- PbTi2O5 (Pmmn): r2SCAN meta-GGA DOS effective mass of electrons mde 4.06 m₀, electron effective mass in the lightest direction 1.00 m₀, energy separation to the next conduction band at the CBM 0.52 eV, valence-band DOS effective mass 2.73 m₀, mh* along the lightest direction 1.35 m₀, highest hole effective mass in any crystal direction 2.60 m₀
- ThRu2Si2 (I4/mmm): r2SCAN meta-GGA ρel-ph (T = 300 K, lowest-resistivity direction) 10.33 μΩ-cm, resistivity anisotropy ρ_max/ρ_min 2.70, phonon contribution to the resistivity at 77 K (Ziman formula, r2SCAN meta-GGA) 2.80 μΩ-cm, r2SCAN relative temperature coefficient of the electron-phonon resistivity, d(ln ρ)/dT, at room temperature 0.373 % per K, r2SCAN Drude scattering time τ at room temperature 13.6 fs, unscreened plasma frequency ωp from the r²SCAN functional 4.49 eV
- CsNbN2 (Fd-3m): HSE06 hybrid DFT enthalpy of formation -0.85 eV per atom
- ZrBe2 (P6/mmm), compare: mixture: DFT (PBEsol) V0 (PBEsol) 13.33 Å³ per atom, formation energy calculated with the PBEsol functional -0.158 eV per atom